PET-MAD-S 1.6 (machine-learned potential) run on half-Heusler IrTaGe, +2% biaxial strain in the (110) plane, other dimensions held finished: energy relative to the unstrained cell = 18.77 meV/atom, mean in-plane stress, positive in tension = 8.010 GPa
r²SCAN+rVV10 run on GeBi4Te7 (No. 164), -2.4% uniaxial strain along [11-20] finished: energy relative to the unstrained cell = 3.508 meV/atom, uniaxial stress, positive in tension = -1.409 GPa
PBEsol run on Sn2Mn2Ba (No. 139), +2.25% shear strain between [100] and [001] (remark: doubtful: a reported test of magnetic order or of stability may not show what is said of it) finished: energy relative to the unstrained cell = -1.304 meV/atom, shear stress = -0.271 GPa
LDA run on Al2NP (No. 160), -4.5% biaxial strain in the (0001) plane, other dimensions held finished: energy relative to the unstrained cell = 49.54 meV/atom, mean in-plane stress, positive in tension = -12.60 GPa
PET-OMat-S (machine-learned potential) run on Ga2Al2PAs3 (Fmm2), +1.5% biaxial strain in the (001) plane finished: energy relative to the unstrained cell = 3.563 meV/atom, mean in-plane stress, positive in tension = 1.604 GPa
PET-MAD-S 1.6 (machine-learned potential) run on NaK2H2F (No. 8), +1.2% biaxial strain in the (001) plane finished: energy relative to the unstrained cell = 0.763 meV/atom, mean in-plane stress, positive in tension = 0.541 GPa
optPBE-vdW run on As2Se3 (No. 166), +3.6% biaxial strain in the (0001) plane finished: energy relative to the unstrained cell = 18.71 meV/atom, mean in-plane stress, positive in tension = 3.285 GPa
r2SCAN run on HgTl2SiSe4 (No. 121), +3.6% shear strain between [110] and [001] finished: energy relative to the unstrained cell = 0.925 meV/atom, shear stress = 0.303 GPa
r2SCAN run on cotunnite HfO2, -2% uniaxial strain along [010] finished: energy relative to the unstrained cell = 3.684 meV/atom, uniaxial stress, positive in tension = -6.021 GPa
r2SCAN run on Sc3Cu3SiSe8 (No. 81), -3.6% biaxial strain in the (001) plane finished: energy relative to the unstrained cell = 6.510 meV/atom, mean in-plane stress, positive in tension = -1.221 GPa
MS1 run on hexagonal La2O3 (P-3m1), -3% uniaxial strain along [11-20] finished: energy relative to the unstrained cell = 3.213 meV/atom, uniaxial stress, positive in tension = -2.147 GPa
GFN1-xTB (tight binding) run on ordered Ga0.75Al0.25P0.5As0.5 (No. 156), +0.8% uniaxial strain along [1-100] finished: energy relative to the unstrained cell = 0.392 meV/atom, uniaxial stress, positive in tension = 0.716 GPa
vdW-DF3-opt1 run on scheelite-type MoBaO4, +1.5% biaxial strain in the (001) plane finished: energy relative to the unstrained cell = 2.292 meV/atom, mean in-plane stress, positive in tension = 1.567 GPa
r²SCAN+D4+SOC run on ordered Cs0.5Rb0.5CdP (No. 99), -1.6% biaxial strain in the (001) plane finished: energy relative to the unstrained cell = 3.009 meV/atom, mean in-plane stress, positive in tension = -1.089 GPa
PBEsol run on GaAlB2P4 (Amm2), -3% biaxial strain in the (001) plane, other dimensions held finished: energy relative to the unstrained cell = 24.71 meV/atom, mean in-plane stress, positive in tension = -8.929 GPa
PBEsol run on TiMg6O8 (No. 225), +1.5% uniaxial strain along [001], other dimensions held finished: energy relative to the unstrained cell = 1.490 meV/atom, uniaxial stress, positive in tension = 3.499 GPa
r2SCAN run on TlYSe2 (No. 194), -1% biaxial strain in the (0001) plane finished: energy relative to the unstrained cell = 1.532 meV/atom, mean in-plane stress, positive in tension = -0.854 GPa
PBEsol run on stannite HgCu2SiTe4 (No. 121), +0.8% uniaxial strain along [100] finished: energy relative to the unstrained cell = 0.228 meV/atom, uniaxial stress, positive in tension = 0.328 GPa
PBEsol run on AuCs2As (No. 63), +1.5% biaxial strain in the (001) plane, other dimensions held finished: energy relative to the unstrained cell = 2.275 meV/atom, mean in-plane stress, positive in tension = 0.661 GPa
r²SCAN+rVV10 run on ordered Ga0.75Al0.25P0.25As0.75 (No. 160), -2.4% biaxial strain in the (11-20) plane finished: energy relative to the unstrained cell = 13.91 meV/atom, mean in-plane stress, positive in tension = -4.321 GPa
LDA run on AlP (P42/mnm), +3% biaxial strain in the (100) plane finished: energy relative to the unstrained cell = 14.63 meV/atom, mean in-plane stress, positive in tension = 4.009 GPa
r2SCAN run on ordered Mg0.5Zn0.5S0.75Se0.25 (No. 156), +2% uniaxial strain along [11-20] finished: energy relative to the unstrained cell = 1.848 meV/atom, uniaxial stress, positive in tension = 1.336 GPa
r2SCAN run on Sr2ZnTe2F2 (P-4m2), +1.2% biaxial strain in the (100) plane finished: energy relative to the unstrained cell = 2.193 meV/atom, mean in-plane stress, positive in tension = 1.200 GPa
MACE-MPA-0 (machine-learned potential) run on In5P4Sb (Imm2), -3.6% biaxial strain in the (100) plane finished: energy relative to the unstrained cell = 24.34 meV/atom, mean in-plane stress, positive in tension = -3.876 GPa